DFT results

- Al2AmTe4 (P4/nbm): r2SCAN+rVV10 shifted to the HSE06 gap calculated onset above band gap 0.54 eV, onset of direct absorption at 10 per μm 3.73 eV, direct absorption at 589 nm 6.8 per μm, efficiency of an ideal solar cell 0.5 μm thick by direct absorption 19.1 %
- K2CaUSe4 (P2/m): r2SCAN+rVV10 shifted to the HSE06 gap calculated onset above band gap 0.57 eV, onset of direct absorption at 10 per μm 3.32 eV, direct absorption at 589 nm 0.00 per μm, efficiency of an ideal solar cell 0.5 μm thick by direct absorption 5.4 %
- SrRhCuH6 (P312): r2SCAN shifted to the HSE06 gap calculated onset above band gap 1.15 eV, onset of direct absorption at 10 per μm 2.45 eV, direct absorption at 589 nm 0.00 per μm, efficiency of an ideal solar cell 0.5 μm thick by direct absorption 6.7 %
- In3PuSc2Te6 (C2/m): r2SCAN+rVV10 shifted to the HSE06 gap calculated onset above band gap 0.17 eV, onset of direct absorption at 10 per μm 0.60 eV, direct absorption at 589 nm 25 per μm, efficiency of an ideal solar cell 0.5 μm thick by direct absorption 5.8 %
- orthorhombic F6Re: r2SCAN+rVV10 shifted to the HSE06 gap calculated onset above band gap 0.03 eV, onset of direct absorption at 10 per μm 1.99 eV, direct absorption at 589 nm 12 per μm, efficiency of an ideal solar cell 0.5 μm thick by direct absorption 11.4 %
- Np2PuRb3Se6 (C2/m): r2SCAN+rVV10 shifted to the HSE06 gap calculated onset above band gap 0.09 eV, onset of direct absorption at 10 per μm 1.87 eV, direct absorption at 589 nm 10 per μm, efficiency of an ideal solar cell 0.5 μm thick by direct absorption 25.3 %
- Au2InAsSe4 (P1): r2SCAN+rVV10 shifted to the HSE06 gap calculated onset above band gap 0.20 eV, onset of direct absorption at 10 per μm 1.98 eV, direct absorption at 589 nm 20 per μm, efficiency of an ideal solar cell 0.5 μm thick by direct absorption 25.9 %
- AgBaNbSe4 (P21/m): r2SCAN+rVV10 shifted to the HSE06 gap calculated onset above band gap 0.09 eV, onset of direct absorption at 10 per μm 2.46 eV, direct absorption at 589 nm 0.00 per μm, efficiency of an ideal solar cell 0.5 μm thick by direct absorption 17.1 %
- Cl2PdS (P-1): r2SCAN+rVV10 shifted to the HSE06 gap calculated onset above band gap 0.07 eV, onset of direct absorption at 10 per μm 2.84 eV, direct absorption at 589 nm 0.00 per μm, efficiency of an ideal solar cell 0.5 μm thick by direct absorption 9.8 %
- GaSe (C2/m): r2SCAN+rVV10 shifted to the HSE06 gap calculated onset above band gap 0.18 eV, onset of direct absorption at 10 per μm 3.23 eV, direct absorption at 589 nm 0.00 per μm, efficiency of an ideal solar cell 0.5 μm thick by direct absorption 14.7 %
- K3Ba2NpSe6 (C2/m): r2SCAN+rVV10 shifted to the HSE06 gap calculated onset above band gap 0.23 eV, onset of direct absorption at 10 per μm 1.77 eV, direct absorption at 589 nm 8.3 per μm, efficiency of an ideal solar cell 0.5 μm thick by direct absorption 25.8 %
- CaCl6Cs2Cu (I4/mmm): r2SCAN+rVV10 shifted to the HSE06 gap calculated onset above band gap 0.10 eV, onset of direct absorption at 10 per μm 3.32 eV, direct absorption at 589 nm 0.00 per μm, efficiency of an ideal solar cell 0.5 μm thick by direct absorption 8.0 %